- gas-phase reaction NiCp2 + NH3 → NiCp(NH2) + CpH: transition-state theory on r²SCAN-D4//PBE0-D3(BJ) (remark: not checked against measurements; the saddle lies below the separated products; the barrier from the reactants' complex may be much higher) log10 of the pseudo-first-order rate constant in s⁻¹ at 100 Pa of co-reactant and 200 °C -10.5, log10 of the pseudo-first-order rate constant in s⁻¹ at 100 Pa of co-reactant and 300 °C -8.0, log10 of the pseudo-first-order rate constant in s⁻¹ at 100 Pa of co-reactant and 400 °C -6.3